Formula; Symmetry; System; Method; Remark; Result
Fe3PtC; Pm-3m; -; r²SCAN; -; calculated VBM–CBM gap 0.00 eV
C2Nd28O41; P-1; -; r²SCAN; -; "modulus of rigidity 44 GPa; E-modulus 118 GPa"
O15Sb4Zn5; P3c1; -; r²SCAN; -; magnetization M 0.00 Bohr magnetons per atom
KCuS; Pnma; (301) surface; r²SCAN; perhaps lowered by a distortion; surface energy 0.31 J/m²
AlBeF5; Pnma; -; r²SCAN; -; bulk elastic modulus 61 GPa
As2FeO4; P42/mbc; -; r2SCAN+U; -; formation energy -1.42 eV atom⁻¹
Ag2Cd8LaSn; I41/amd; -; r²SCAN; -; formation energy -0.18 eV atom⁻¹
Ga4HfTi; I-4m2; (114) facet; r²SCAN; -; surface energy 1.41 J/m²
SrCa2F6; P-6; -; r2SCAN+rVV10; -; bulk elastic modulus 97 GPa
Bi2CaSe4; R-3m; -; G0W0@r2SCAN (with r2SCAN's spin-orbit coupling added); -; "calculated min. direct gap (G0W0, incl. SOC) 0.77 eV; smallest vertical gap minus band gap by single-shot GW including spin-orbit effects 0.00 eV"
K2PdHg2; Cmce; (101) surface; r2SCAN+rVV10; -; surface energy 0.44 J/m²
BiPb7Te8; Fm-3m; -; r²SCAN; -; "modulus of rigidity 15 GPa; E-modulus 41 GPa"